derived from AMSET without the carriers' screening of phonons (r2SCAN's bands fitted to HSE06's, with spin-orbit coupling), and from the phonons' Boltzmann equation (r2SCAN+rVV10) run on SnGeS2 (P2_1/m) finished: maximum n-type thermoelectric figure of merit at 600 K (κ_L scaled from 300 K) = 0.54
strained cells' stresses (r2SCAN) run on TiFeIrAl (F-43m), temperature: 300, bands: hse06, carriers: electrons, doping: 19 finished: longitudinal elastic modulus (AMSET input) = 424 GPa